Simulation summary

Within HSE06 on r2SCAN geometries, an O atom (of a hydroxyl; neighbours Ga at 1.88 Å (which has 4 O), Zn at 2.06 Å (5 O); H at 0.992 Å; 0.99 Å from the defect) at interstitial H (charge +1; as a hydroxyl; nearest metals Zn at 2.3 Å, Ga at 2.4 Å, Zn at 2.8 Å, In at 3.0 Å and Ga at 3.1 Å) in amorphous-phase InGaZnO₄ (remark: such values missed their lab check; a learned potential made the glass; the structure isn't a minimum in HSE06; includes a lasting rearrangement of the glass) is found to have a ¹⁷O NMR quadrupolar coupling parameter C_Q of -4.83 MHz and an asymmetry η_Q of the quadrupole coupling tensor of 0.51.

La3Pd4 (space group R-3) (r2SCAN structure) was studied in r2SCAN + SOC + Boltzmann transport with a constant mean free path (remark: the same calculation in r2SCAN missed its lab check; the mean Hall coefficient's sign depends on the scattering that is assumed; so anisotropic that a polycrystal's value can lie far from the mean), where its ordinary R_H at 295 K (H ∥ a, low-field limit, negative if electron-like) equals -1.61 ×10⁻¹⁰ m³/C, its low-field ordinary Hall coefficient R_H at 295 K for B ∥ c equals 1.29 ×10⁻¹⁰ m³/C and its direction-averaged initial slope dρ_H/dB of the ordinary Hall resistivity at 295 K (negative if electron-like) equals -0.645 ×10⁻¹⁰ m³/C.

Si2 Zr1 (space group Cmcm, no. 63) (0.2 at.% excess Si) was studied in RPBE + transition-state theory with r2SCAN vibrations (remark: the same calculation in r2SCAN missed its lab check on diffusion in compounds; a lower path may exist), where its diffusion activation energy Q of Si along [010] for net transport, not tracer diffusion, at 300 °C equals 3.04 eV, its log10 of the mass-transport (non-tracer) diffusion coefficient of Si along the b axis in cm²/s at 100 °C equals -40.2, its log10 of the mass-transport (non-tracer) diffusion coefficient of Si along the b axis in cm²/s at 300 °C equals -25.9 and its log10 of the mass-transport (non-tracer) diffusion coefficient of Si along the b axis in cm²/s at 400 °C equals -21.9.

the gas-phase reaction GaF2(OH) → GaF(OH) + F was studied in PBE0-D3(BJ) (remark: not checked against measurements), where its bond dissociation enthalpy at 298 K equals 493.3 kJ/mol and its entropy of reaction at 298 K and 1 bar equals 136 J/(mol K).

Within PBEsol ΔSCF on r2SCAN geometries, a N-on-B antisite in B1 N1 (space group F4̄3m, no. 216) (charge +2, atom: B with 4 N at 1.54 to 1.63 Å, 2.6 Å from the defect) (remark: such values missed their lab check, which had only other elements) is found to have a B 1s core-level shift relative to the perfect crystal of 1.57 eV.

Within r2SCAN+rVV10, a surface Si atom (bonded to H, Si and Ge, and to Si of the adsorbate; 0.1 Å above the adsorbate-free surface's top heavy atom) beside reacted SiCl2 (inserted into a surface Ge-Si bond) on H:Si₀.₅Ge₀.₅(100)-(2×1) with both atoms of every dimer singly H-terminated (coverage 0.82 per nm²) (remark: one random arrangement of the alloy; other products may be lower) is found to have an interatomic distance between bonded Si and H atoms of 1.49 Å, a silicon–silicon bond length of 2.35 Å, an interatomic distance between bonded Si and Ge atoms of 2.39 Å and a length of the Si–Si bond to the adsorbate of 2.34 Å.

gaseous BeCl2 (name: beryllium dichloride) was studied in binary-encounter-Bethe (BEB) theory on Hartree-Fock orbitals with an ωB97M-V threshold (remark: not checked against measurements), where its total EI cross section (15 eV) equals 0.802 Å², its total EI cross section (20 eV) equals 2.90 Å², its total EI cross section (30 eV) equals 5.49 Å², its total EI cross section (50 eV) equals 7.50 Å², its total EI cross section (70 eV) equals 7.81 Å² and its total EI cross section (100 eV) equals 7.46 Å².

polar orthorhombic (Pca21) Hf0.5Zr0.5O2 with Mn on 3.12% of the cation sites and compensating vacancies on 1.56% of the O sites (stress-free, one quasi-random Zr16Hf15MnO63 cell) was studied in r2SCAN+rVV10, where its average Born effective charge of Mn equals 2.45 e, its average Born effective charge of Hf equals 5.23 e, its average Born effective charge of Zr equals 5.31 e and its average Born effective charge of O equals -2.63 e.